Ta4VN5 (space group P-6m2, no. 187); PBEsol+DMFT; largest local d moment surviving at long times in the paramagnet 0.000 μB; largest instantaneous d-shell magnetic moment 1.683 μB
GdCo2B2 (space group I4/mmm, no. 139); PBEsol+DMFT; largest local d moment surviving at long times in the paramagnet 0.047 μB; largest instantaneous d-shell magnetic moment 1.411 μB; quasi-particle mass in units of the bare band mass 1.143
Y2VIr3 (space group R-3m, no. 166); PBEsol+DMFT; largest local d moment surviving at long times in the paramagnet 0.233 μB; largest instantaneous d-shell magnetic moment 1.836 μB; quasi-particle mass in units of the bare band mass 1.109
NbV3Te8 (space group R-3m, no. 166), nanosheet, 1-layer; PBEsol+DMFT; largest local d moment surviving at long times in the paramagnet 1.185 μB; largest instantaneous d-shell magnetic moment 2.189 μB; quasi-particle mass in units of the bare band mass 2.053
TiIrAl3 (space group Pm-3m, no. 221), neutral vacancy on the Ti sublattice (VTi), 30-atom host supercell; PBEsol+DMFT; largest local d moment surviving at long times in the paramagnet 0.449 μB; largest instantaneous d-shell magnetic moment 1.716 μB
PtPd3Ni4(100) slab (space group I4/mmm, no. 139), 3.8 Å thin film; PBEsol+DMFT; largest local d moment surviving at long times in the paramagnet 0.903 μB; largest instantaneous d-shell magnetic moment 1.058 μB
TiCu2Al (space group Fm-3m, no. 225); PBEsol+DMFT; largest local d moment surviving at long times in the paramagnet 0.142 μB; largest instantaneous d-shell magnetic moment 1.659 μB
ZrPd2Au (space group I4/mmm, no. 139); PBEsol+DMFT; largest local d moment surviving at long times in the paramagnet 0.000 μB; largest instantaneous d-shell magnetic moment 0.726 μB; quasi-particle mass in units of the bare band mass 1.006
Pt4Au, (101)-cut slab, roughly 10 Å in thickness, a {531} face of the cubic parent, outermost platinum substituted with palladium; PBEsol+DMFT; largest local d moment surviving at long times in the paramagnet 0.080 μB; largest instantaneous d-shell magnetic moment 0.712 μB; quasi-particle mass in units of the bare band mass 1.019
LiBa5Nb4O15 (space group R-3m, no. 166); PBEsol+DMFT; largest local d moment surviving at long times in the paramagnet 0.212 μB; largest instantaneous d-shell magnetic moment 1.413 μB
Mn2AgAl3 (space group P4/mmm, no. 123), neutral vacancy on the Al sublattice (VAl) (next to 4 Al and 8 Mn), 24-atom host supercell; PBEsol+DMFT; largest local d moment surviving at long times in the paramagnet 2.728 μB; largest instantaneous d-shell magnetic moment 3.077 μB
Nb2C (space group P-3m1); PBEsol+DMFT; largest local d moment surviving at long times in the paramagnet 0.093 μB; largest instantaneous d-shell magnetic moment 1.682 μB